hydroxylated α-cristobalite SiO2(101) (single silanols, 4.9 OH/nm²), band of the Hf-O stretch of OH bonded to Hf (mixed with the bend of OH bonded to Hf; the higher in wavenumber of 2 such; one mode per cell) at the reacting site before the step Hf-O-H* + ZrCl4 → Hf-O-ZrCl3* + HCl (earlier: HfCl4 binds at O-H and loses Cl as HCl, then H2O replaces the grafted group's Cl with OH, releasing HCl (three times)), 1.6 nm² surface cell / rev-vdW-DF2 / average length of the stretching bonds 1.998 Å